Calculated properties

1. model structure 2 for the SiO₂-on-Si(110) system, Si atom (bonded to 3 O at 1.61 to 1.62 Å and 1 Si at 2.29 Å; 0.5 Å into the Si from the interface) in a stack: PBEsol ΔSCF on HSE06 geometries (remark: atoms' shifts narrowly missed their lab check; one small model of the interface; the frozen core made Si's shifts 12% too large in test molecules) ΔE_B(Si 2p) referenced to the average line position inside the silicon 1.90 eV, Si 2p BE shift due to initial-state effects, relative to the average BE inside the Si 0.74 eV, final-state (relaxation) component of the Si 2p chemical shift referenced to the mean peak position inside the silicon 1.16 eV